According to r2SCAN on HSE06 geometries, the Va_Ga defect in gallium arsenide (GaAs) (charge -2, spin 1/2, about C3v symmetry, nucleus: As with 3 Ga at 2.45 to 2.46 Å, with the most spin) (remark: sensitive to the k-mesh; the isotropic part lacks core polarization; in a test radical the isotropic part was over 25% off the all-electron value) has an isotropic hyperfine coupling to arsenic-75 of 334 MHz and a ⁷⁵As anisotropic hyperfine constant b (A∥ = a + 2b) of 155 MHz.